Simulation summary

binary-encounter-Bethe (BEB) theory on Hartree-Fock orbitals with an ωB97M-V threshold run on gaseous HfF4(SMe2), name: (dimethyl sulfide)tetrafluorohafnium (remark: not checked against measurements; Hartree-Fock's electronic state may differ from DFT's) finished: peak electron-impact total ionization cross section (TICS) = 14.9 Å², electron energy at the peak of the ionisation cross section = 96 eV
binary-encounter-Bethe (BEB) theory on Hartree-Fock orbitals with an ωB97M-V threshold run on gaseous Al(SiH3)2, name: bis(silyl)aluminium (remark: not checked against measurements) finished: peak electron-impact total ionization cross section (TICS) = 13.2 Å², electron energy at the peak of the ionisation cross section = 53 eV
binary-encounter-Bethe (BEB) theory on Hartree-Fock orbitals with an ωB97M-V threshold run on gaseous Si(SiH3)3, name: tris(silyl)silicon (remark: not checked against measurements) finished: peak electron-impact total ionization cross section (TICS) = 16.9 Å², electron energy at the peak of the ionisation cross section = 58 eV
binary-encounter-Bethe (BEB) theory on Hartree-Fock orbitals with an ωB97M-V threshold run on gaseous TeHMe, name: hydrido(methyl)tellurium (remark: not checked against measurements) finished: peak electron-impact total ionization cross section (TICS) = 8.84 Å², electron energy at the peak of the ionisation cross section = 58 eV